Computed values

We ran transition-state theory with Eckart tunneling on ωB97M-V//ωB97X-D3(BJ) on the gas-phase abstraction MoH2(EtCp)2 + CH3 → MoH(EtCp)2 + CH4 (remark: not checked against measurements) and found that its log10 of the reaction efficiency k/k_coll at 100 °C in the high-pressure limit is -4.6, its log10 of the reaction efficiency k/k_coll at 200 °C in the high-pressure limit is -4.5, its log10 of the reaction efficiency k/k_coll at 300 °C in the high-pressure limit is -4.4 and its log10 of the reaction efficiency k/k_coll at 400 °C in the high-pressure limit is -4.3.

When the protolytic elimination of HCl from WH2(O)Cl2 + H2 to form WH3(O)Cl in the gas phase is calculated with transition-state theory with Eckart tunneling on ωB97M-V//ωB97X-D3(BJ) (ωB97X-V for some structures) (remark: this method missed its lab check on rates), the log10 of the reaction efficiency k/k_coll at 100 °C in the high-pressure limit is -18.9, the log10 of the reaction efficiency k/k_coll at 200 °C in the high-pressure limit is -15.6, the log10 of the reaction efficiency k/k_coll at 300 °C in the high-pressure limit is -13.5 and the log10 of the reaction efficiency k/k_coll at 400 °C in the high-pressure limit is -12.0.

When the protolytic elimination of CH4 from Ta(CH3O)(CH3)2Cl2 + CH3OH to form Ta(CH3O)2(CH3)Cl2 in the gas phase is calculated with transition-state theory with Eckart tunneling on ωB97M-V//ωB97X-D3(BJ) (remark: this method missed its lab check on rates), the log10 of the reaction efficiency k/k_coll at 100 °C in the high-pressure limit is -8.2, the log10 of the reaction efficiency k/k_coll at 200 °C in the high-pressure limit is -7.8, the log10 of the reaction efficiency k/k_coll at 300 °C in the high-pressure limit is -7.5 and the log10 of the reaction efficiency k/k_coll at 400 °C in the high-pressure limit is -7.3.

When the formation of CoOCl2 and N2 from CoCl2 and N2O by gas-phase O-atom transfer is calculated with transition-state theory with Eckart tunneling on ωB97M-V//ωB97X-D3(BJ) (remark: this method missed its lab check on rates; a far lower saddle may exist), the log10 of the reaction efficiency k/k_coll at 100 °C in the high-pressure limit is -23.1, the log10 of the reaction efficiency k/k_coll at 200 °C in the high-pressure limit is -18.7, the log10 of the reaction efficiency k/k_coll at 300 °C in the high-pressure limit is -15.8 and the log10 of the reaction efficiency k/k_coll at 400 °C in the high-pressure limit is -13.8.

We ran transition-state theory with Eckart tunneling on ωB97M-V//ωB97X-D3(BJ) on the gas-phase abstraction Cu(P(CH3)3)Cp + H → Cu(P(CH2)(CH3)2)Cp + H2 (remark: not checked against measurements) and found that its log10 of the reaction efficiency k/k_coll at 100 °C in the high-pressure limit is -6.8, its log10 of the reaction efficiency k/k_coll at 200 °C in the high-pressure limit is -5.9, its log10 of the reaction efficiency k/k_coll at 300 °C in the high-pressure limit is -5.2 and its log10 of the reaction efficiency k/k_coll at 400 °C in the high-pressure limit is -4.7.

When the gas-phase protolysis RuOF4 + CH3OH → RuO(CH3O)F3 + HF is calculated with transition-state theory with Eckart tunneling on ωB97M-V//ωB97X-D3(BJ) (remark: this method missed its lab check on rates; overstated, as the saddle lies below the reactants), the log10 of the reaction efficiency k/k_coll at 100 °C in the high-pressure limit is -4.3, the log10 of the reaction efficiency k/k_coll at 200 °C in the high-pressure limit is -4.4, the log10 of the reaction efficiency k/k_coll at 300 °C in the high-pressure limit is -4.5 and the log10 of the reaction efficiency k/k_coll at 400 °C in the high-pressure limit is -4.5.

We ran transition-state theory with Eckart tunneling on ωB97M-V//ωB97X-D3(BJ) (ωB97X-V for some structures) on the gas-phase protolysis Ru(Me-amd)2(CO)2 + (CH3)3CNH2 → Ru((CH3)3CNH)(Me-amd)(CO)2 + HMe-amd (HMe-amd: N,N'-dimethylacetamidine, Me-amd: N,N'-dimethylacetamidinate) (remark: this method missed its lab check on rates; in ωB97M-V at 300 °C it's limited by the products' separation, so only an upper bound; overstated, as the saddle lies below the reactants; a second search found a slower path, over a saddle) and found that its log10 of the reaction efficiency k/k_coll at 100 °C in the high-pressure limit is -14.9, its log10 of the reaction efficiency k/k_coll at 200 °C in the high-pressure limit is -11.5, its log10 of the reaction efficiency k/k_coll at 300 °C in the high-pressure limit is -9.2 and its log10 of the reaction efficiency k/k_coll at 400 °C in the high-pressure limit is -7.7.

We ran transition-state theory with Eckart tunneling on ωB97M-V//ωB97X-D3(BJ) on the gas-phase oxidative-addition pathway from IrCl3 + Si2H6 to Ir(SiH3)2Cl3 (remark: this method missed its lab check on rates; in ωB97M-V at 300 °C it's limited by collisions, so only an upper bound; needs a change of spin, so may be far slower; overstated, as the saddle lies below the reactants; may be far slower at low pressure; strong spin-orbit coupling is left out) and found that its log10 of the per-collision reaction efficiency for the triplet channel at 100 °C in the high-pressure limit is 0.0, its log10 of the per-collision reaction efficiency for the triplet channel at 200 °C in the high-pressure limit is 0.0, its log10 of the per-collision reaction efficiency for the triplet channel at 300 °C in the high-pressure limit is 0.0 and its log10 of the per-collision reaction efficiency for the triplet channel at 400 °C in the high-pressure limit is 0.0.

When the gas-phase protolysis Ta(CH3)3Cl2 + CH3C(O)OH → Ta(CH3C(O)O)(CH3)2Cl2 + CH4 is calculated with transition-state theory with Eckart tunneling on ωB97M-V//ωB97X-D3(BJ) (remark: this method missed its lab check on rates), the log10 of the reaction efficiency k/k_coll at 100 °C in the high-pressure limit is -6.9, the log10 of the reaction efficiency k/k_coll at 200 °C in the high-pressure limit is -6.8, the log10 of the reaction efficiency k/k_coll at 300 °C in the high-pressure limit is -6.7 and the log10 of the reaction efficiency k/k_coll at 400 °C in the high-pressure limit is -6.7.

When the gas-phase reaction MoOCl4 + SiCl(OSiH3)3 → Mo(OSi(OSiH3)3)Cl5 (second reactant: a molecular model of a chloride; surface modeled: silica) is calculated with transition-state theory with Eckart tunneling on ωB97M-V//ωB97X-D3(BJ) (remark: not checked against measurements), the log10 of the reaction efficiency k/k_coll at 100 °C in the high-pressure limit is -24.9, the log10 of the reaction efficiency k/k_coll at 200 °C in the high-pressure limit is -21.2, the log10 of the reaction efficiency k/k_coll at 300 °C in the high-pressure limit is -18.8 and the log10 of the reaction efficiency k/k_coll at 400 °C in the high-pressure limit is -17.0.

We ran transition-state theory with Eckart tunneling on ωB97M-V//ωB97X-D3(BJ) on the gas-phase protolysis WH2Cp2 + HBr → WHCp2Br + H2 (remark: this method missed its lab check on rates) and found that its log10 of the reaction efficiency k/k_coll at 100 °C in the high-pressure limit is -16.8, its log10 of the reaction efficiency k/k_coll at 200 °C in the high-pressure limit is -13.9, its log10 of the reaction efficiency k/k_coll at 300 °C in the high-pressure limit is -12.1 and its log10 of the reaction efficiency k/k_coll at 400 °C in the high-pressure limit is -10.8.

We ran transition-state theory with Eckart tunneling on ωB97M-V//ωB97X-D3(BJ) on the gas-phase ligand-exchange reaction Sn(N(CH3)2)4 + Si2H6 → SnH(N(CH3)2)3 + CH3N(CH3)SiH2SiH3 (remark: not checked against measurements) and found that its log10 of the reaction efficiency k/k_coll at 100 °C in the high-pressure limit is -10.7, its log10 of the reaction efficiency k/k_coll at 200 °C in the high-pressure limit is -9.7, its log10 of the reaction efficiency k/k_coll at 300 °C in the high-pressure limit is -9.0 and its log10 of the reaction efficiency k/k_coll at 400 °C in the high-pressure limit is -8.4.

We ran transition-state theory with Eckart tunneling on ωB97M-V//ωB97X-D3(BJ) on the gas-phase oxidative addition Pt(CH3)2(CO)2 + SiH2Cl2 → PtH(SiHCl2)(CH3)2(CO)2 (remark: this method missed its lab check on rates; may be far slower at low pressure) and found that its log10 of the reaction efficiency k/k_coll at 100 °C in the high-pressure limit is -16.6, its log10 of the reaction efficiency k/k_coll at 200 °C in the high-pressure limit is -14.4, its log10 of the reaction efficiency k/k_coll at 300 °C in the high-pressure limit is -12.9 and its log10 of the reaction efficiency k/k_coll at 400 °C in the high-pressure limit is -11.8.

We ran transition-state theory with Eckart tunneling on ωB97M-V//ωB97X-D3(BJ) on the gas-phase ligand exchange ReF6 + SiCl4 → ReClF5 + SiCl3F (remark: not checked against measurements; strong spin-orbit coupling is left out) and found that its log10 of the reaction efficiency k/k_coll at 100 °C in the high-pressure limit is -22.6, its log10 of the reaction efficiency k/k_coll at 200 °C in the high-pressure limit is -19.0, its log10 of the reaction efficiency k/k_coll at 300 °C in the high-pressure limit is -16.6 and its log10 of the reaction efficiency k/k_coll at 400 °C in the high-pressure limit is -14.9.

When the gas-phase abstraction Ta(CH3)3Cl2 + NH2 → Ta(CH2)(CH3)2Cl2 + NH3 is calculated with transition-state theory with Eckart tunneling on ωB97M-V//ωB97X-D3(BJ) (remark: not checked against measurements), the log10 of the reaction efficiency k/k_coll at 100 °C in the high-pressure limit is -7.3, the log10 of the reaction efficiency k/k_coll at 200 °C in the high-pressure limit is -6.7, the log10 of the reaction efficiency k/k_coll at 300 °C in the high-pressure limit is -6.3 and the log10 of the reaction efficiency k/k_coll at 400 °C in the high-pressure limit is -5.9.

We ran transition-state theory with Eckart tunneling on ωB97M-V//ωB97X-D3(BJ) on the gas-phase oxidative-addition pathway from CoCl2 + CH3CH2I to Co(C2H5)Cl2I (remark: this method missed its lab check on rates; needs a change of spin, so may be far slower; may be far slower at low pressure; backside and radical paths weren't searched) and found that its decadic logarithm of the per-collision reaction probability at 100 °C, quartet pathway, high-pressure limit is -18.0, its decadic logarithm of the per-collision reaction probability at 200 °C, quartet pathway, high-pressure limit is -15.0, its decadic logarithm of the per-collision reaction probability at 300 °C, quartet pathway, high-pressure limit is -13.1 and its decadic logarithm of the per-collision reaction probability at 400 °C, quartet pathway, high-pressure limit is -11.7.

We ran transition-state theory with Eckart tunneling on ωB97M-V//ωB97X-D3(BJ) on the gas-phase oxygen transfer Ir(CH2CHCH2)(CO)3 + N2O → IrO(CH2CHCH2)(CO)3 + N2 (remark: this method missed its lab check on rates; the pair may be trapped as a complex; a far lower saddle may exist) and found that its log10 of the reaction efficiency k/k_coll at 100 °C in the high-pressure limit is -28.6, its log10 of the reaction efficiency k/k_coll at 200 °C in the high-pressure limit is -23.3, its log10 of the reaction efficiency k/k_coll at 300 °C in the high-pressure limit is -19.9 and its log10 of the reaction efficiency k/k_coll at 400 °C in the high-pressure limit is -17.4.

We ran transition-state theory with Eckart tunneling on ωB97M-V//ωB97X-D3(BJ) on the protolytic elimination of HF from Mo(OH)F5 + H2O to form Mo(OH)2F4 in the gas phase (remark: this method missed its lab check on rates) and found that its log10 of the reaction efficiency k/k_coll at 100 °C in the high-pressure limit is -12.7, its log10 of the reaction efficiency k/k_coll at 200 °C in the high-pressure limit is -11.2, its log10 of the reaction efficiency k/k_coll at 300 °C in the high-pressure limit is -10.2 and its log10 of the reaction efficiency k/k_coll at 400 °C in the high-pressure limit is -9.5.

When the gas-phase oxygen transfer Ir(Me-amd)(CO) + N2O → IrO(Me-amd)(CO) + N2 (Me-amd: N,N'-dimethylacetamidinate) is calculated with transition-state theory with Eckart tunneling on ωB97M-V//ωB97X-D3(BJ) (remark: this method missed its lab check on rates; needs a change of spin, so may be far slower; strong spin-orbit coupling is left out; a far lower saddle may exist), the log10 of the ratio of the singlet-path reaction rate to the collision rate at 100 °C in the high-pressure limit is -5.6, the log10 of the ratio of the singlet-path reaction rate to the collision rate at 200 °C in the high-pressure limit is -5.5, the log10 of the ratio of the singlet-path reaction rate to the collision rate at 300 °C in the high-pressure limit is -5.5 and the log10 of the ratio of the singlet-path reaction rate to the collision rate at 400 °C in the high-pressure limit is -5.4.

When the gas-phase ligand exchange Nb((CH3)3CN)(N(CH3)2)3 + SiH2I2 → Nb((CH3)3CN)(N(CH3)2)2I + SiH2IN(CH3)2 is calculated with transition-state theory with Eckart tunneling on ωB97M-V//ωB97X-D3(BJ) (remark: not checked against measurements; overstated, as the saddle lies below the reactants), the log10 of the reaction efficiency k/k_coll at 100 °C in the high-pressure limit is -2.3, the log10 of the reaction efficiency k/k_coll at 200 °C in the high-pressure limit is -3.5, the log10 of the reaction efficiency k/k_coll at 300 °C in the high-pressure limit is -4.2 and the log10 of the reaction efficiency k/k_coll at 400 °C in the high-pressure limit is -4.6.

When the gas-phase protolysis Ta(CH3O)3(OH)2 + H2O → Ta(CH3O)2(OH)3 + CH3OH is calculated with transition-state theory with Eckart tunneling on ωB97M-V//ωB97X-D3(BJ) (remark: this method missed its lab check on rates; overstated, as the saddle lies below the reactants), the log10 of the reaction efficiency k/k_coll at 100 °C in the high-pressure limit is -3.8, the log10 of the reaction efficiency k/k_coll at 200 °C in the high-pressure limit is -4.1, the log10 of the reaction efficiency k/k_coll at 300 °C in the high-pressure limit is -4.2 and the log10 of the reaction efficiency k/k_coll at 400 °C in the high-pressure limit is -4.3.

When the ligand-exchange pathway from AlHF2 + SiH4 to AlH2F + SiH3F in the gas phase is calculated with transition-state theory with Eckart tunneling on ωB97M-V//ωB97X-D3(BJ) (remark: not checked against measurements), the log10 of the reaction efficiency k/k_coll at 100 °C in the high-pressure limit is -11.1, the log10 of the reaction efficiency k/k_coll at 200 °C in the high-pressure limit is -9.6, the log10 of the reaction efficiency k/k_coll at 300 °C in the high-pressure limit is -8.6 and the log10 of the reaction efficiency k/k_coll at 400 °C in the high-pressure limit is -7.8.

We ran transition-state theory with Eckart tunneling on ωB97M-V//ωB97X-D3(BJ) on the gas-phase reaction Ru(cyclo[CHCHCHCHN])(EtCp) + Si(NH2)4 → Ru(cyclo[CHCHCHCHN])(NH2) + Si(NH2)3(cyclo[C(CH2CH3)CHCHCHCH]) (second reactant: a molecular model of an amino group; surface modeled: silicon nitride) (remark: not checked against measurements) and found that its log10 of the reaction efficiency k/k_coll at 100 °C in the high-pressure limit is -48.2, its log10 of the reaction efficiency k/k_coll at 200 °C in the high-pressure limit is -37.8, its log10 of the reaction efficiency k/k_coll at 300 °C in the high-pressure limit is -32.1 and its log10 of the reaction efficiency k/k_coll at 400 °C in the high-pressure limit is -28.3.

We ran transition-state theory with Eckart tunneling on ωB97M-V//ωB97X-D3(BJ) on the gas-phase protolysis MoI4 + HN(CH3)2 → Mo(N(CH3)2)I3 + HI (remark: this method missed its lab check on rates) and found that its log10 of the reaction efficiency k/k_coll at 100 °C in the high-pressure limit is -8.7, its log10 of the reaction efficiency k/k_coll at 200 °C in the high-pressure limit is -7.8, its log10 of the reaction efficiency k/k_coll at 300 °C in the high-pressure limit is -7.2 and its log10 of the reaction efficiency k/k_coll at 400 °C in the high-pressure limit is -6.8.

We ran transition-state theory with Eckart tunneling on ωB97M-V//ωB97X-D3(BJ) on the gas-phase protolysis WO2Cl2 + CH3CH(CH3)OH → WO2(CH3CH(CH3)O)Cl + HCl (remark: this method missed its lab check on rates) and found that its log10 of the reaction efficiency k/k_coll at 100 °C in the high-pressure limit is -7.5, its log10 of the reaction efficiency k/k_coll at 200 °C in the high-pressure limit is -7.3, its log10 of the reaction efficiency k/k_coll at 300 °C in the high-pressure limit is -7.1 and its log10 of the reaction efficiency k/k_coll at 400 °C in the high-pressure limit is -7.0.

We ran transition-state theory with Eckart tunneling on ωB97M-V//ωB97X-D3(BJ) on the gas-phase oxidative addition Ir(EtCp)(CO) + CH4 → IrH(EtCp)(CH3)(CO) (remark: this method missed its lab check on rates; needs a change of spin, so may be far slower; may be far slower at low pressure; a path in another spin may be far faster; strong spin-orbit coupling is left out) and found that its log10 of the per-collision reaction efficiency for the triplet channel at 100 °C in the high-pressure limit is -23.7, its log10 of the per-collision reaction efficiency for the triplet channel at 200 °C in the high-pressure limit is -19.5, its log10 of the per-collision reaction efficiency for the triplet channel at 300 °C in the high-pressure limit is -16.6 and its log10 of the per-collision reaction efficiency for the triplet channel at 400 °C in the high-pressure limit is -14.6.

We ran transition-state theory with Eckart tunneling on ωB97M-V//ωB97X-D3(BJ) on the gas-phase oxidative addition TaHCp2 + CH3OH → TaH2(CH3O)Cp2 (remark: this method missed its lab check on rates; needs a change of spin, so may be far slower; may be far slower at low pressure; a path in another spin may be far faster; strong spin-orbit coupling is left out) and found that its log10 of the ratio of the singlet-path reaction rate to the collision rate at 100 °C in the high-pressure limit is -6.9, its log10 of the ratio of the singlet-path reaction rate to the collision rate at 200 °C in the high-pressure limit is -6.7, its log10 of the ratio of the singlet-path reaction rate to the collision rate at 300 °C in the high-pressure limit is -6.6 and its log10 of the ratio of the singlet-path reaction rate to the collision rate at 400 °C in the high-pressure limit is -6.5.

We ran transition-state theory with Eckart tunneling on ωB97M-V//ωB97X-D3(BJ) on the gas-phase protolysis Ta(CH3)3Cl2 + CH3C(O)OH → Ta(CH3C(O)O)(CH3)3Cl + HCl (remark: this method missed its lab check on rates) and found that its log10 of the reaction efficiency k/k_coll at 100 °C in the high-pressure limit is -5.4, its log10 of the reaction efficiency k/k_coll at 200 °C in the high-pressure limit is -5.5, its log10 of the reaction efficiency k/k_coll at 300 °C in the high-pressure limit is -5.6 and its log10 of the reaction efficiency k/k_coll at 400 °C in the high-pressure limit is -5.6.

We ran transition-state theory with Eckart tunneling on ωB97M-V//ωB97X-D3(BJ) on the gas-phase oxidative insertion of Rh(Me-amd)(CO)2 into H2O to form RhH(Me-amd)(OH)(CO)2 (Me-amd: N,N'-dimethylacetamidinate) (remark: this method missed its lab check on rates; may be far slower at low pressure) and found that its log10 of the reaction efficiency k/k_coll at 100 °C in the high-pressure limit is -29.1, its log10 of the reaction efficiency k/k_coll at 200 °C in the high-pressure limit is -24.0, its log10 of the reaction efficiency k/k_coll at 300 °C in the high-pressure limit is -20.5 and its log10 of the reaction efficiency k/k_coll at 400 °C in the high-pressure limit is -18.1.

We ran transition-state theory with Eckart tunneling on ωB97M-V//ωB97X-D3(BJ) on the protolytic elimination of HF from RuO(NH2)F3 + NH3 to form RuO(NH2)2F2 in the gas phase (remark: this method missed its lab check on rates; overstated, as the saddle lies below the reactants) and found that its log10 of the reaction efficiency k/k_coll at 100 °C in the high-pressure limit is -2.5, its log10 of the reaction efficiency k/k_coll at 200 °C in the high-pressure limit is -3.1, its log10 of the reaction efficiency k/k_coll at 300 °C in the high-pressure limit is -3.4 and its log10 of the reaction efficiency k/k_coll at 400 °C in the high-pressure limit is -3.6.

When the gas-phase insertion MoCp2Cl2 + SiCl2 → Mo(SiCl3)Cp2Cl is calculated with transition-state theory with Eckart tunneling on ωB97M-V//ωB97X-D3(BJ) (remark: this method missed its lab check on rates; spin-contaminated; may be far slower at low pressure), the log10 of the reaction efficiency k/k_coll at 100 °C in the high-pressure limit is -8.3, the log10 of the reaction efficiency k/k_coll at 200 °C in the high-pressure limit is -8.1, the log10 of the reaction efficiency k/k_coll at 300 °C in the high-pressure limit is -7.9 and the log10 of the reaction efficiency k/k_coll at 400 °C in the high-pressure limit is -7.7.

We ran transition-state theory with Eckart tunneling on ωB97M-V//ωB97X-D3(BJ) on the gas-phase oxidative addition Ir(CH2CHCH2)(CO)3 + CH3CH2I → Ir(CH2CHCH2)(C2H5)I(CO)3 (remark: this method missed its lab check on rates; may be far slower at low pressure; backside and radical paths weren't searched) and found that its log10 of the reaction efficiency k/k_coll at 100 °C in the high-pressure limit is -29.9, its log10 of the reaction efficiency k/k_coll at 200 °C in the high-pressure limit is -24.7, its log10 of the reaction efficiency k/k_coll at 300 °C in the high-pressure limit is -21.4 and its log10 of the reaction efficiency k/k_coll at 400 °C in the high-pressure limit is -19.0.